DFT results

When interstitial Ti in β-Si3N4 (P63/m) (charge +2, spin 1, about S6 symmetry, nucleus: N with 3 Si at 1.77 to 1.78 Å and 1 Ti at 2.39 Å, 2.39 Å from the atom with the most spin, mean of 6 alike) is calculated with DD-PBE0 on HSE06 geometries, the a_iso(¹⁴N) is -0.67 MHz, the axial part b of the ¹⁴N hyperfine interaction (A∥ = a_iso + 2b) is -0.15 MHz, the ¹⁴N NQCC is -1.43 MHz and the net spin within the atom's Voronoi cell is 0.011 electrons.